rVV10 gives trigonal Pt2Al3 (space group P-3m1, no. 164) a volume per atom of 17 Å³/atom. Stillinger-Weber (force field) predicts that Cd4SSeTe2 (space group Pm) (+0.5% uniaxial strain along [010]) has a volume per atom of 30 Å³/atom. GFN1-xTB (tight binding) predicts that hexagonal NbMoS4 (space group P-6m2, no. 187) (ε_biax = +3% in the (0001) plane) has a density of states at the Fermi level of 1.095 states/eV per atom, a ΔE vs. the undeformed cell of 15.63 meV/atom and a mean in-plane stress σ_∥ (positive = tensile) of 4.551 GPa. DFT (PBE) gives cubic WNi2Al (space group Fm-3m, no. 225) (at 16 GPa) a density of states within about 0.2 eV of the Fermi energy of 0.620 states/eV per atom. DFT (PBE) gives MgZn4SeTe4 (space group Imm2) (-1.2% uniaxial strain along [001]) an effective mass of electrons of 0.10 mₑ. DFT (PBE) predicts that hexagonal Ni3Cu (space group P-6m2, no. 187) has a net spin moment of 0.4 Bohr magnetons per atom. DFT (PBE) predicts that orthorhombic HInO2 (space group Pmn21, no. 31) (remark: doubtful: it includes the strain energy of another functional's geometry) has a heat of formation of -1.4 eV atom⁻¹. rVV10 gives trigonal Ge2V2Te5 (space group P-3m1, no. 164) (P-3m1 site ordering, fraction of unlike pairs = 43%) a heat of formation of -0.1 eV atom⁻¹. HSE03 gives tetragonal K2ZnH2Br2 (space group P4/mmm, no. 123) a calculated E_g (direct) of 3.752 eV. DFT (PBE) predicts that trigonal Zn2SbBr (space group P3m1, no. 156) has a volume per atom of 31 Å³/atom. DFT (PBE) gives a 2D sheet of Zr3S5Te (remark: doubtful) an E_vac − E_VBM of 5.2 eV. PBEsol+D3 predicts that orthorhombic ZnSiN2 (space group Pna21) (-0.5% biaxial strain in the (001) plane) (remark: doubtful) has a m_h* (harmonic average over directions) of 1.242 mₑ. PET-MAD-S 1.6+D3(BJ) (machine-learned potential) gives rhombohedral ordered GaP0.4As0.4Sb0.2 (space group R3m, no. 160) (ε_biax = -0.8% in the (10-10) plane) a volume per atom of 22 Å³/atom. DFT-LDA gives orthorhombic MgGeN2 (space group Pna21, no. 33) (ε_biax = -2% in the (001) plane) a volume per atom of 11 Å³/atom. DFT (PBE) predicts that cubic MnLi2Sn (space group Fm-3m, no. 225) has a bulk modulus B of 40 GPa. r2SCAN meta-GGA gives La4AgCrO8 (space group Cmmm) a net spin moment of 0.0 Bohr magnetons per atom. DFT (PBE) gives cubic LaAlO3 (ε_biax = -2% in the (001) plane) a ΔE vs. the undeformed cell of 10.95 meV/atom and a mean in-plane stress σ_∥ (positive = tensile) of -8.036 GPa. DFT-LDA predicts that CdGe2SnTe5 (space group P3m1) (on the lattice of ZnGe2SnTe5) has a density of states within about 0.2 eV of the Fermi energy of 0.566 states/eV per atom. r2SCAN meta-GGA predicts that hexagonal Nb3AlC2 (space group P63/mmc, no. 194) has a density of states within about 0.4 eV of the Fermi energy of 0.267 states/eV per atom, a modulus of rigidity (Hill average) of 145.4 GPa, a polycrystalline Young's modulus (Hill) of 355.0 GPa, a stiffness matrix element C11 of 405.3 GPa, a stiffness matrix element C12 of 107.0 GPa and a stiffness matrix element C13 of 131.6 GPa. DFT-LDA gives SnSe (space group F-43m) (remark: doubtful: it includes the strain energy of another functional's geometry) a ΔE (vs. Pnma phase) of 355.7 meV/atom. DFT (PBE) predicts that orthorhombic ordered InP0.25As0.75 (space group Cmm2, no. 35) (ε_biax = +3.6% in the (100) plane) has a largest As–ligand distance in the first coordination shell of 2.745 Å and a lattice strain Δd/d_0 of the (100) planes of -2.111 %. GW (G₀W₀@PBE) gives Tl3AsS3 (space group R3m) a calculated E_g (direct) of 1.299 eV. DFT-LDA predicts that monoclinic Li2CrO3 (space group C2/m, no. 12) (remark: not the ground state) has a largest local magnetic moment (spin contribution) of 1.650 μB. MACE-MPA-0 (machine-learned potential) predicts that monoclinic ordered GaAs0.8Sb0.2 (space group Cm, no. 8) has a bulk modulus B of 57 GPa.